Calculated properties

Crystal & Symmetry & System & Theory & Remark & Result \\
\hline
Si(OEt)4 adsorbed on bare Cu2O(111) & - & coverage 0.81 per nm², intact & r2SCAN+rVV10 & - & surface distortion energy 1.21 eV; deformation energy of the adsorbate 3.85 eV; adsorbate-surface interaction energy relative to the deformed fragments -7.30 eV; change in nonlocal dispersion energy on adsorption -1.01 eV \\
Sb_4 cluster on H-terminated 4H-SiC(0001) (one H per top-layer Si atom) & - & unreacted with the surface & HSE06+D3(BJ)//r2SCAN+rVV10 & the same calculation in r2SCAN+rVV10 missed its lab check & E(heaped or upright) − E(flat-lying) -1.73 eV \\
bare β-Ga$_{2}$O$_{3}$ (010) surface & - & Hf atom (bonded to 4 N, and to 2 O of the surface) of intact adsorbed Hf(NMe2)4, coverage 0.73 per nm² & r2SCAN ΔSCF on r2SCAN+rVV10 geometries & not checked against measurements; the surface is metastable, as it has a lower form; partly dissociated, with a bond stretched by over 18%; a bond of the surface opens; less sure for a transition metal in a compound & Hf 4f7/2 binding energy shift relative to Hf bonded to 4 N in gas-phase Hf(NMe2)4 2.11 eV; initial-state Hf 4f7/2 binding-energy shift with respect to Hf bonded to 4 N in the gas-phase Hf(NMe2)4 molecule 3.11 eV; final-state (screening) contribution to the Hf 4f7/2 core-level shift relative to Hf bonded to 4 N in gaseous Hf(NMe2)4 -1.00 eV \\
hexagonal wurtzite Al$_{0.67}$Sc$_{0.33}$N(0001) slab between the Ti-terminated (111) surfaces of two TiN electrodes shorted together & - & 8 cation planes thick, ordered alloy with zigzag chains of the rarer cation, rock-salt TiN strained to fit the film, abrupt single-domain model, polarized from bottom to top, with one added H atom in the layer of cation plane 7 from the bottom, one per 55 Å², neutral cell & LDA on r2SCAN+rVV10 geometries & not checked against measurements; the electrode is strained by up to 5.6% & added-H formation energy with H$_{2}$ at 0 K as reference, no corrections 0.54 eV \\
the reaction Rh(hfac)(CO)2* → Rh(CF3C(O)CC(CF3)O)(CO)2* + H* on Rh(211) precovered with 1.1 hfac per nm² & - & 1.78 nm² cell, hfac: hexafluoroacetylacetonate & harmonic transition-state theory on RPBE//rev-vdW-DF2 & a lower path, on which other bonds change too, may exist; may be too fast, as any rise to the separated fragments isn't counted; the reactant is unbound in this method, so this means little & decadic logarithm of the forward rate coefficient in s⁻¹ at 200 °C -4.0; decadic logarithm of the forward rate coefficient in s⁻¹ at 300 °C -0.8; decadic logarithm of the forward rate coefficient in s⁻¹ at 400 °C 1.4 \\
Ge(111), with one H on each top Ge atom & - & etch step (*Ge)SiH2F + HCl(g) → *GeH + SiH2ClF(g) (HCl breaking the last Si-Ge back bond), 1.25 nm² cell & HSE06-D3(BJ)//r2SCAN+rVV10 with a CCSD(T) cluster correction & r2SCAN+rVV10 missed its lab check on barriers & ΔE‡ relative to the adsorbed reactants 1.51 eV; transition state energy E$_{TS}$ referenced to the free reactants 1.29 eV; transition-state energy relative to the adsorbed products 2.13 eV; largest forward energy span between any two states of the reaction profile, including desorption 1.51 eV \\
ordered Mg$_{0.125}$Zn$_{0.875}$Se & F$\bar{4}$3m & Al$_{\mathrm{i}}$ center, an ordered alloy & DFT-r2SCAN & the guest may have taken a host atom's site & Al–Se nearest-neighbour bond length for charge +3 2.38 Å; Al–Zn nearest-neighbour bond length for charge +1 2.42 Å \\
(101) surface of α-cristobalite SiO$_{2}$ with a single-silanol density of 4.9 nm⁻² & - & etch step (*O)SiCl3 + HCl(g) → *OH + SiCl4(g) (HCl breaking the last Si-O back bond; once the site has reacted with 2 HCl), 1.63 nm² cell & HSE06-D3(BJ)//r2SCAN+rVV10 & - & calculated thin-slab energy gap before the reaction step, taking surface states into account 7.49 eV; energy of the highest occupied state of the initial slab, referenced to vacuum -8.91 eV; vacuum-aligned LUMO level of the starting slab -1.42 eV; calculated E$_{g}$ (thin slab with surface states, after the step, any gaseous product desorbed) 7.71 eV; vacuum-referenced energy of the slab's highest occupied state after reaction and desorption of any volatile product -9.09 eV; bottom of the slab's unoccupied states relative to vacuum at the end of the step, with any evolved gas removed -1.39 eV \\
wurtzite aluminum nitride & P6$_{3}$mc & nearest-neighbor B$_{\mathrm{Al}}$–Zr$_{\mathrm{Al}}$ pair, charge +1, atom: Zr with 5 N at 2.03 to 2.86 Å, part of the defect & r2SCAN ΔSCF & such values missed their lab check, which had only other elements & Zr 3d core-level binding energy shift relative to substitutional Zr on the Al site in charge state +1 -0.02 eV; Zr 3d BE shift due to initial-state effects, relative to the Zr-on-Al defect at q = +1 0.02 eV; final-state relaxation contribution to the Zr 3d BE shift (reference: Zr on the Al sublattice at charge +1) -0.04 eV \\
Ta$_{4}$N$_{5}$ & I4/m & Sc$_{\mathrm{Ta}}$ center & RPBE on r2SCAN geometries & not checked against measurements & dissolution energy of Sc with elemental bulk Sc and Ta as reference states -1.73 eV \\
zinc-blende InP & F-43m & Sb migration by the interstitial mechanism, path: the lowest for long-range travel, charge +3 & DFT-r2SCAN & a rival form or path lies close; this method missed its lab check & migration barrier at a hydrostatic volumetric strain of -1.5% 0.814 eV; migration barrier at a hydrostatic volumetric strain of +1.5% 0.845 eV; migration energy at -2% biaxial strain in the (001) plane for the most favorable orientation 0.720 eV; migration energy at +2% biaxial strain in the (001) plane for the most favorable orientation 0.795 eV; diffusion barrier for the most favourable orientation under uniaxial [110] loading, strain -1% 0.777 eV; diffusion barrier for the most favourable orientation under uniaxial [110] loading, strain +1% 0.788 eV \\
transition state in the aqueous cleavage of the Ge-Ge bond of Ge(GeH3)(OH)2-GeH3 (a cluster model of germanium) by water & - & no further explicit waters, etchant at 1 mol/L, direct path with no adduct; at this point: Ge-O forms, Ge-Ge breaks and H transfer & ωB97M-V/SMD//B3LYP-D4 & - & WBI(Ge–Ge_leaving) 0.23; charge of the central Ge in Knizia's intrinsic atomic orbital scheme 1.26 e; IAO atomic charge on the departing Ge atom -0.33 e; Ge-O WBO (bond being formed) 0.44 \\
Si$_{2}$H$_{6}$/NiSi(111) adsorption system (Ni/Si-terminated, 2.6 PF$_{3}$/nm² preadsorbed) & - & 1.16 nm² cell & optB88-vdW//rev-vdW-DF2 & the same calculation in rev-vdW-DF2 missed its lab check on clean surfaces; an adsorbed state may be short-lived; it binds differently on the clean surface & change in adsorbate binding energy from the clean surface (positive = weakened, negative = strengthened) -0.20 eV \\
Si(111) surface with each topmost Si atom bonded to one Br atom & - & etch step (*Si)3SiBr + H2O(g) → (*Si)2SiBr(OH) + *SiH (H2O breaking the Si-Si back bond), 1.15 nm² cell & HSE06-D3(BJ)//r2SCAN+rVV10 & not checked against measurements & adsorption energy E$_{ads}$ before reaction (negative = exothermic) -0.15 eV \\
additional O atom in a-Ni$_{50}$Ta$_{50}$ & - & in one cell, at the highest saddle of the easiest endless path, with nearby atoms Ni 1.94, Ta 1.98, Ta 2.00 Å away, without zero-point energy & PBEsol on rescaled r2SCAN geometries & not checked against measurements; for H in metallic glasses such barriers are mostly above the measured ones; a learned potential made the glass & energy barrier to permeation per permeating atom measured from gas-phase O$_{2}$ (S = 1) -1.93 eV; energy barrier to diffusion E$_{diff}$ 1.83 eV \\
reaction Si$_{2}$H$_{6}$* + Br* → SiH$_{3}$SiH$_{2}$* + HBr* on Si-terminated tetragonal WSi$_{2}$(112) precovered with 6.4 Br per nm² & - & 1.24 nm² cell & RPBE//rev-vdW-DF2 & the layer has a lower arrangement that the search missed; the surface itself rearranges; the layer rearranges into a higher form than its reference, and a lower one may exist & TS energy shift, covered minus clean surface, gas-referenced 2.30 eV \\
P on the Cu site at the CSL interface between Al-terminated θ-CuAl$_{2}$(001) and Ta-terminated TaN(0001) in the WC structure & - & one solute atom per 1.08 nm², matched at 3:15 surface cells, rotated by 15°, TaN strained by 0.1% and -3.7% & RPBE & not checked against measurements; an idealized interface, with no sites tried inside the TaN & minimum segregation energy over all sites, relative to a substitutional site in bulk CuAl$_{2}$ (negative if bound) -0.78 eV \\
ordered Ga$_{0.875}$Al$_{0.125}$As & F$\bar{4}$3m & Li$_{\mathrm{i}}$ center, an ordered alloy, with the pure elements as reservoirs & DFT-HSE06 & a lower state may be missing; not checked against measurements & defect formation enthalpy with the Fermi energy at midgap -0.42 eV; ground-state defect charge for E$_{F}$ − E$_{V}$ = E$_{g}$/2 1 e; formation energy in the +1 charge state with the Fermi level at the valence band maximum -1.16 eV \\
hydroxylated monoclinic HfO2(-111), with 2.3 terminal OH and 2.3 bridging OH per nm² & - & reaction O-Ti(OiPr)3* + H2O → O-Ti(OH)(OiPr)2* + iPrOH (co-reactant's ligand exchange; following O-H* + Ti(OiPr)4 → O-Ti(OiPr)3* + iPrOH; the grafted Ti is bonded to two O of the surface), 1.31 nm² cell & HSE06-D3(BJ)//r2SCAN+rVV10 & not checked against measurements & E$_{ads}$ before reaction (negative = bound) -1.21 eV; energy of reaction between isolated reactants and isolated products 0.32 eV; reaction energy ΔE, separated reactants → adsorbed products (before desorption) 0.31 eV; energy required to desorb the gaseous product 0.01 eV \\
W–O bond cleavage in WO$_{2}$(OH)-OWO$_{2}$OH (a cluster model of WO$_{3}$) by OH⁻ in aqueous solution & - & 2 further explicit waters, etchant at 1 mol/L, hydrolysis & ωB97M-V/SMD//B3LYP-D4 & this method missed its lab check; in ωB97M-V/SMD it lies below a neighboring minimum, so is no barrier from that side; includes the metal's uptake of water; the metal may hold too few waters; forms with a further bridge, which can be much lower, were left out & activation free energy ΔG‡ for breaking the W-O bond at 25 °C (referenced to infinitely separated reactants) -101.7 kJ/mol \\
monoclinic zirconium oxide & - & nearest-neighbor N$_{\mathrm{O}}$–Ti$_{\mathrm{Zr}}$ pair, charge 0, spin 1/2, on the O site with 3 Zr at a mean 2.09 Å, about C1 symmetry, nucleus: Ti with 6 O at 1.86 to 2.35 Å and 1 N at 1.96 Å, part of the defect, 1.96 Å from the atom with the most spin & PBEsol on HSE06 geometries & this charge is never the stable one & spin density integrated over the atom's Voronoi cell -0.023 electrons \\
hydroxylated hexagonal La$_{2}$O$_{3}$(0001) surface at a coverage of 10.0 OH nm⁻² & - & O atom (in CHO2; bonded to C, and to 2 La of the surface; accepting an H bond from O) of the adsorbed product of the step OH* + HCOOH → O2CH* + H2O, coverage 0.83 per nm² & PBEsol ΔSCF on r2SCAN+rVV10 geometries & its lab check passed, but had no case like this; one of several forms of this termination; the surface is metastable, as it has a lower form; the product may have lower forms; a little less sure, as it converged slowly & E$_{B}$(O 1s) (adsorbate-free surface E$_{vac}$ = 0, calibrated to one experimental line) 535.91 eV \\
missing O atom with N added, near the boundary of amorphous HfO$_{2}$ on amorphous In$_{2}$O$_{3}$ & - & 2.0 Å into the amorphous HfO2 from interface 1 & DFT-HSE06 & one site in one model; a metastable level; this method missed its lab check & E$_{t}$ − E$_{v}$ (0/-1), a-In$_{2}$O$_{3}$ 1.79 eV \\
AlTa$_{2}$C & P6$_{3}$/mmc & vacancy-mediated Au diffusion, on Al's site, paired with a vacancy of Al & PBEsol on r2SCAN geometries & the same calculation in r2SCAN missed its lab check; diffusion in real samples may be far faster & diffusion activation energy at the equilibrium vacancy concentration, bulk Al reference 3.76 eV \\